Computed values

compound & space group & theory & bulk modulus B0 [GPa] \\
\hline
Mn3VAl2B4 & Cm, monoclinic & MACE-MPA-0 (machine-learned potential) & 224 \\